{"formula": "trigonal Mg3Nb6O11", "sg": "P-3m1", "xc": "optB88-vdW", "computed gap between filled and empty levels [eV]": 0.159}